SnGeSeTe (space group R3m, No. 160), uniaxial strain ε = +2% along [0001] by rVV10 -> volume 29.5 Å³ per atom
Nb5Ir (space group Cmmm, No. 65) by MS-B86bl -> volume 17.0 Å³ per atom
Co2Sn3 (space group P-4c2) by GGA-PBEsol (remark: doubtful) -> spin polarisation near the Fermi level -11.37 %, largest spin moment on one atom 0.500 μB
InAl4P4Sb (space group Imm2), on the lattice of InAl4P4As by r²SCAN -> shear modulus (Hill average) 41.77 GPa, Young's modulus (Hill average) 109.4 GPa, Poisson's ratio (Hill average) 0.309, longitudinal speed of sound in a polycrystal 6.527 km/s, transverse speed of sound in a polycrystal 3.429 km/s
MgIn2SiN4 (space group I-42m, No. 121), (001) biaxial strain, ε = +2.4% by GGA-PBEsol -> hole mass (harmonic mean over directions) 0.843 m_e, energy relative to the unstrained cell 6.662 meV/atom, mean in-plane stress, positive in tension 3.419 GPa
Ga7P2Bi4Sb (space group R3m, No. 160) by HSE (remark: doubtful) -> theoretical band gap 0.25 eV
Pb3CdSe4 (space group P4/mmm), +2% biaxial strain in the (100) plane by HSE -> theoretical smallest direct gap 0.883 eV
K2AuCuSe2 (space group C2/m, No. 12), (010) biaxial strain, ε = +1.5% by MACE-MPA-0 (machine-learned potential) -> energy relative to the unstrained cell 2.067 meV/atom, mean in-plane stress, positive in tension 0.655 GPa
Nb7Co (space group Im-3m, No. 229) by PET-OMat-S (machine-learned potential) -> formation energy 0.00 eV per atom
In3Ga4BSb8 (space group P3m1, No. 156) by GGA-PBEsol -> volume 29.3 Å³ per atom
indium vanadate (space group I4_1/a, No. 88), applied [100]–[001] shear of +4.5% by WC -> theoretical band gap 1.64 eV
LaY3Ag2 (space group P4/mmm, No. 123) by SevenNet-l3i5 (machine-learned potential) -> lowest optical phonon at the zone centre (negative if imaginary) 42.67 cm⁻¹
MnBiO4 (space group I4_1/amd, No. 141), parallel spins by LDA -> theoretical band gap 0.00 eV
In5Te6 (space group C2/m, No. 12), ε_biax = -4.5% in the (010) plane, all other strains zero by r²SCAN -> mean distance to the nearest neighbour 2.940 Å, shortest distance from Te to its first shell of neighbours 2.929 Å, longest distance from Te to its first shell of neighbours 3.081 Å
YAuZn2Ge (space group I4mm, No. 107) by vdW-DF-cx -> density of states within about 0.2 eV of the Fermi level 0.294 states/eV per atom
AgNi2IO6 (space group R3, No. 146) by HISS (remark: not the ground state) -> theoretical band gap 3.29 eV